With DD-RSH-CAM, we obtain for substitutional Pd in Si a ZPL energy for electron capture by the +1 charge state of 0.70 eV.
With r²SCAN with HSE06 band edges, we obtain for interstitial Au in beta-SiC (remark: a lower state may be missing; the guest may have taken a host atom's site) a ZPL energy for electron capture by the +2 charge state of 1.43 eV, a relaxation energy for electron capture in charge state +2 of 0.27 eV, a mean phonon energy Eph for capture of an electron by the +2 charge state of 77 meV, a lower bound on the HR factor for electron capture at charge +2 of 3.5, a classical electron capture barrier for charge state +2 of 1.26 eV and an emission linewidth at room temperature for electron capture by the +2 charge state of 0.36 eV.